Computed values

Task: estimate the DFT (r2SCAN) result for an O atom (bonded to 1 In and 2 Zn; 3.13 Å from the defect) at interstitial H (charge -1; as H on metal; nearest metals Zn at 1.7 Å, Zn at 1.7 Å, Zn at 2.7 Å, In at 2.9 Å and Zn at 3.0 Å) in non-crystalline In–Ga–Zn oxide with [In]:[Ga]:[Zn] = 1:1:2 (remark: not checked against measurements; a learned potential made the glass; usually not the lowest form at this charge; without the cell's charged background, about 0.2 eV higher per unit of positive charge; with the core hole its sign may differ).
Answer: ΔEB(O 1s, initial state) with respect to the pristine-film O average -0.77 eV and ΔEB(O 1s, initial state) with respect to the same site in the defect-free cell -0.13 eV

Q: What does optB88-vdW//rev-vdW-DF2 give for PtF3* dissociation to PtF2* + F* on Si-terminated PtSi(011) (cell axes ordered b < a < c) (remark: this method puts whole depositions too far uphill)?
A: The reaction energy relative to isolated adsorbed species, without coadsorbate interactions is -1.16 eV.

Task: estimate the harmonic transition-state theory on rev-vdW-DF2 result for SiBr2Cl(a) → SiBrCl(a) + Br(a) on the Si-terminated (10-12) face of NbSi2 (remark: this method missed its lab check on barriers).
Answer: 200 °C forward rate constant, log10(k/s⁻¹) 11.0, 300 °C forward rate constant, log10(k/s⁻¹) 11.3, 400 °C forward rate constant, log10(k/s⁻¹) 11.5 and log10 of the reverse reaction rate per site in s⁻¹ at unit coverages and 300 °C 7.6

Q: What does r2SCAN ΔSCF on r2SCAN+rVV10 geometries give for a surface In atom (bonded to 4 O, and to O of the adsorbate; 1.1 Å below the adsorbate-free surface's top heavy atom) beside reacted HCOOH (split into CHO2 (on In and Zn) and H (on O)) on clean amorphous InGaZnO4 surface (adsorption density 0.86 nm⁻²) (remark: its lab check passed, but had no case like this; one small patch, and a learned potential made the glass; other products may be lower)?
A: The In 3d5/2 chemical shift referenced to the substrate's own In 3d5/2 line is 0.46 eV, the In 3d5/2 CLS in the initial-state approximation, relative to the substrate peak is 0.21 eV and the core-hole screening contribution to the In 3d5/2 BE shift relative to the substrate signal is 0.25 eV.

Q: What does PBEsol + harmonic transition-state theory on rescaled r2SCAN geometries and vibrations give for Br migration by the interstitial mechanism in NiAl [Pm-3m] (under 1 bar of Br2, as if the solution stayed dilute and no compound formed) (remark: not checked against measurements; the small cell strains the interstitial, raising its energy; the small cell strains the saddle, raising its energy)?
A: The log10 permeability in atoms/(m·s) at 100 °C is -82.5, the log10 permeability in atoms/(m·s) at 400 °C is -37.9 and the log10 permeability in atoms/(m·s) at 800 °C is -17.2.

Q: What does PBEsol (partly with r2SCAN force constants) + T-matrix and Boltzmann transport give for the Fe_C defect in 4H-SiC (4H structure, C(k) site, net charge +2, spin 2S = 2, Fe off-center after relaxation, free-carrier scattering omitted, 1E20 defects/cc, isotropic average) (remark: the same calculation in r2SCAN missed its lab check on dopants that give free carriers; the defect's scattering is probably a little low; leaves out scattering by the defect's spin or reorientation; may not be converged in the phonon mesh; from a small supercell, whose images affect the defect strongly; rough, as it relaxed to another structure than r2SCAN's; that move may be an artifact of one k-point; sensitive to a small gap between the defect's levels)?
A: The κL reduction at 300 K is 73 % and the increase in inverse thermal conductivity at 300 K is 6.3 m K/kW.

Task: estimate the r2SCAN+rVV10 result for one NH3 molecule in phosphosilicate glass with one P to eight Si (modelled as Si32P4O74) (at one cell's bottleneck, in a ring of 7 Si, 2 P and 9 O atoms, centred 2.32 Å from the nearest atom of the undisturbed glass, closest contact H to O 2.05 Å, at the transition state) (remark: the glass is a bond-switching model).
Answer: 7th highest harmonic frequency of the guest (host atoms fixed) 430 1/cm, 8th highest harmonic frequency of the guest (host atoms fixed) 420 1/cm, 9th highest harmonic frequency of the guest (host atoms fixed) 330 1/cm, 10th highest harmonic frequency of the guest (host atoms fixed) 260 1/cm and 11th highest harmonic frequency of the guest (host atoms fixed) 200 1/cm

Task: estimate the rev-vdW-DF2 result for the surface reaction SiCl3CH2CHCH2_ads → CH2CHCH2_ads + SiCl3_ads on CoSi2(111), Si termination (remark: this method missed its lab check).
Answer: activation barrier relative to the adsorbed reactant 1.43 eV and transition-state level on the energy profile, with the gas-phase reactant as zero 0.77 eV

Task: estimate the r2SCAN+rVV10 result for the polar o-phase of HfO2 (Pca2₁) ((011) film, -3% biaxial strain, single domain, axis 1 = long axis, axis 3 ∥ P (fluorite reference)) (remark: not checked against measurements).
Answer: piezoelectric stress constant e33 -1.61 C/m², piezoelectric stress constant e31 -0.81 C/m², piezoelectric stress constant e32 -1.24 C/m², piezoelectric stress constant e15 0.05 C/m² and piezoelectric stress constant e24 0.91 C/m²

Task: estimate the transition-state theory on r2SCAN+rVV10 result for the reaction C4H11OSi* + H2O → SiMe3(OMe) + OH* at a full inhibitor layer of methoxytrimethylsilane (bound by SiMe3(OMe) → SiC4H11O* + ½ H2; 2.5 per nm²) on bare (0001) face of ruthenium (surface cell area 1.57 nm², p = 10 Pa) (remark: this method missed its lab check on layers' densities and losses; some of the layer's molecules broke further as it was packed).
Answer: log10(k_rev/s⁻¹) at 250 °C 5.9, kB T² d ln k_des/dT for the gaseous product at 250 °C 0.85 eV, log10(A_des / s⁻¹) for the gaseous product at 250 °C 18.4, log10 k_des (k_des in s⁻¹) for the gaseous product at 250 °C 10.2 and log10 of the reaction probability at 250 °C -6.5

Task: estimate the HSE06 on r2SCAN+rVV10 geometries result for wurtzite Al0.75Sc0.25N with Ga on 8.33% of the cation sites ((0001) film at +2% biaxial strain, one quasi-random Al32Sc12Ga4N48 cell) (remark: this method missed its lab check).
Answer: calculated band gap (counting any defect levels) 4.40 eV

Q: What does ωB97M-V/SMD//B3LYP-D4 give for the aqueous cleavage of the Si-O bond of SiF2-O in the ring SiF2O(SiH2O)3 (a cluster model of SiO2) by acid hydrolysis with H3O⁺ (1 M etchant, 3 more waters treated explicitly, associative channel) (remark: this method missed its lab check; the change with temperature is unreliable; probably too high, as the hydronium must stay beside the bond)?
A: The Gibbs free energy barrier at 80 °C (largest rise from the reactants or any preceding minimum) is 93.3 kJ mol⁻¹, the log10 of the pseudo-first-order Eyring rate constant per bond in s⁻¹ at 80 °C and 1 mol/L etchant is -0.9, the Gibbs free energy barrier at 160 °C (largest rise from the reactants or any preceding minimum) is 112.0 kJ mol⁻¹ and the log10 of the pseudo-first-order Eyring rate constant per bond in s⁻¹ at 160 °C and 1 mol/L etchant is -0.5.

Q: What does HSE06-D3(BJ)//r2SCAN+rVV10 give for the etch step (*Si)SiCl3 + H(g) → *Si• + SiHCl3(g) (H• breaking the last Si-Si back bond; once the site has reacted with 2 Cl2) on Si0.5Ge0.5(100)-(2×1) with one Cl per dimer atom (in-plane supercell area: 1.22 nm2) (remark: this method missed its lab check on barriers; includes the strain of a crowded layer; one random arrangement of the alloy; other bonds change too; semilocal DFT tends to lower or remove radicals' barriers; the saddle covers only part of the step)?
A: The energy barrier of the back reaction from the adsorbed products is 4.03 eV.

Q: What does r2SCAN+SOC give for Lu3Ni7B2 [No. 194] (cell and coordinates from the r²SCAN meta-GGA)?
A: The ballistic conductance per unit area across the (0001) plane is 0.495 ×10¹⁵ S/m², the ballistic conductance per unit area across the (10-10) plane is 0.326 ×10¹⁵ S/m², the ballistic conductance per unit area across the (11-20) plane is 0.331 ×10¹⁵ S/m² and the ballistic conductance per unit area across the (10-11) plane is 0.360 ×10¹⁵ S/m².

Task: estimate the DFT (r2SCAN) result for Ga diffusing interstitially in rutile GeO2 [No. 136] (path: the lowest for long-range travel along one line, charge +3) (remark: a rival form or path lies close; not checked against measurements).
Answer: activation energy for migration under hydrostatic strain, volume change -1.5% 0.369 eV, activation energy for migration under hydrostatic strain, volume change +1.5% 0.390 eV, activation energy for migration under -2% biaxial strain in the (001) plane 0.457 eV, activation energy for migration under +2% biaxial strain in the (001) plane 0.163 eV, activation energy for migration in the most favorable orientation, uniaxially stressed along [100] to -1% strain 0.546 eV and activation energy for migration in the most favorable orientation, uniaxially stressed along [100] to +1% strain 0.500 eV

Q: What does transition-state theory on optB88-vdW//r2SCAN+rVV10 give for (cyclopentadienyl)tris(dimethylamido)hafnium adsorbed on a full inhibitor layer of HCOOH (bound by HCOOH + OH* → CHO2* + H2O; 4.1 per nm²), less one molecule per cell, on amorphous SiO2 with 4.1×10¹⁴ OH/cm² (1.45 nm² periodic slab model) (remark: not checked against measurements; one patch of a glass that a learned potential made; the slab has a lower form; with estimated vibrations)?
A: The Arrhenius desorption activation energy of the intact molecule at 250 °C is 1.17 eV, the log10 of the molecular desorption rate constant in s⁻¹ at 150 °C is 5.1, the log10 of the molecular desorption rate constant in s⁻¹ at 250 °C is 7.8 and the log10 of the molecular desorption rate constant in s⁻¹ at 350 °C is 9.6.

Q: What does DFT (r2SCAN) give for Y-doped wurtzite GaN with Y on 4.17% of cation sites (zero external stress, single Ga46Y2N48 SQS cell, concerted ferroelectric switching via layered hexagonal geometry) (remark: the same calculation in r2SCAN+rVV10 missed its lab check; real films switch at far lower fields)?
A: The intrinsic coercive field from the maximum slope of the switching path, forward is 37.3 MV/cm and the intrinsic switching field from the maximum slope of the energy path, backward is 37.3 MV/cm.

Q: What does ωB97M-V//ωB97X-D3(BJ) give for the gas-phase dissociation Cu(OH)(dmap) → Cu(OH) + dmap (dmap: 1-dimethylamino-2-propoxo) (remark: not checked against measurements)?
A: The bond dissociation energy (BDE) at 0 K is 3.26 eV.

Q: What does r2SCAN+rVV10 give for the reaction N-H* + MoO2Cl2 → N-MoO2Cl* + HCl at a full inhibitor layer of butanoic acid (bound by nPrCOOH + NH2* → C4H7O2* + NH3; 4.3 per nm²), less one molecule per cell, on amorphous Si3N4 with 4.3×10¹⁴ cm⁻² NH2 and 4.3×10¹⁴ cm⁻² NH (1.16 nm² periodic slab model) (remark: not checked against measurements; its edge-sharing tetrahedra may be unusually reactive; one patch of a glass that a learned potential made; the slab has a lower form)?
A: The ΔETS (vs. separated reactants) is 0.54 eV, the Ea from the adsorbed state is 1.40 eV, the reaction energy with the products still adsorbed, referenced to the separated reactants is 0.27 eV and the ΔE, separated reactants → separated products is 0.51 eV.

Task: estimate the scalar-relativistic r2SCAN result for a free pair of neutral sulfur and rubidium atoms (in the lowest electronic state located).
Answer: HOMO level at 1.8 Å separation -3.20 eV, HOMO level at 2 Å separation -4.21 eV, HOMO level at 2.2 Å separation -4.61 eV and HOMO level at 2.4 Å separation -4.31 eV

Task: estimate the ωB97M-V//ωB97X-D3(BJ) result for the gas-phase dissociation Ge(CH2Ph)Cl3⁻ → Ge(CH2Ph)Cl2 + Cl⁻ (remark: not checked against measurements).
Answer: dissociation energy at 0 K 1.80 eV

Q: What does PBEsol ΔSCF on HSE06 geometries give for the mean line of the regular O atoms inside the amorphous SiO2 on the channel's lower face in a stack of lanthanum-doped HfO2/SiO2 on (001) silicon (remark: one small model of the interface; includes this model's interface dipole)?
A: The ΔEB(O 1s) relative to the average inside the amorphous SiO2 on the upper channel face is -0.20 eV.

Task: estimate the vdW-DF2 result for the TaF5/TiN(100) adsorption system with a bare substrate (molecularly adsorbed at 0.86 per nm²).
Answer: shortest Ta-N bond length between adsorbate and surface 2.06 angstrom

Task: estimate the HSE06 on r2SCAN+rVV10 geometries result for calcium- and silicon-codoped wurtzite AlN, with 16.7% and 16.7% of cation sites occupied, respectively (zero external stress, single Al32Ca8Si8N48 SQS cell, lowest-lying free (unconstrained) switching path found, 48-f.u. cell) (remark: not checked against measurements).
Answer: polarization switching barrier 63.3 meV per formula unit